Simulation summary

[a search for surface states (r²SCAN)] ZnIn₂SnO₆ (space group No. 146) (remark: may differ on a face or cut of like energy; a learned potential puts a cut that couldn't be used 0.25 J/m² lower): calculated band gap narrowing due to unoccupied surface states = 0.00 eV, calculated band gap narrowing due to occupied surface states = 0.65 eV, calculated total in-gap energy width of surface states = 0.65 eV
[a search for surface states (r²SCAN+rVV10)] Tl2MgSiSe4 (space group I-42m): calculated band gap narrowing due to unoccupied surface states = 0.00 eV, calculated band gap narrowing due to occupied surface states = 0.00 eV, calculated total in-gap energy width of surface states = 0.00 eV
[a search for surface states (r²SCAN)] OsSbS (space group P21/c) (remark: may differ on a face or cut of like energy): calculated band gap narrowing due to unoccupied surface states = 0.69 eV, calculated band gap narrowing due to occupied surface states = 0.29 eV, calculated total in-gap energy width of surface states = 0.98 eV
[a search for surface states (r²SCAN)] Ag₃SnP₇ (space group No. 11): calculated band gap narrowing due to unoccupied surface states = 0.08 eV, calculated band gap narrowing due to occupied surface states = 0.07 eV, calculated total in-gap energy width of surface states = 0.15 eV
[a search for surface states (r²SCAN)] InAlP₂ (space group No. 115) (remark: may differ on a face or cut of like energy): calculated band gap narrowing due to unoccupied surface states = 0.63 eV, calculated band gap narrowing due to occupied surface states = 0.04 eV, calculated total in-gap energy width of surface states = 0.67 eV
[a search for surface states (r²SCAN+rVV10)] Ag₂MgSiTe₄ (space group No. 121): calculated band gap narrowing due to unoccupied surface states = 0.00 eV, calculated band gap narrowing due to occupied surface states = 0.00 eV, calculated total in-gap energy width of surface states = 0.00 eV
[a search for surface states (r²SCAN)] Bi₁₂SnO₂₀ (space group No. 197) (remark: may differ on a face or cut of like energy): calculated band gap narrowing due to unoccupied surface states = 0.00 eV, calculated band gap narrowing due to occupied surface states = 0.19 eV, calculated total in-gap energy width of surface states = 0.19 eV
[a search for surface states (r²SCAN+rVV10)] defect chalcopyrite HgAl₂Te₄ (remark: may differ on a face or cut of like energy): calculated band gap narrowing due to unoccupied surface states = 0.00 eV, calculated band gap narrowing due to occupied surface states = 0.38 eV, calculated total in-gap energy width of surface states = 0.38 eV